First-principles data

## Cs3NbO8 (#121), on the lattice of Rb3NbO8
r²SCAN results
calculated smallest direct gap: 3.671 eV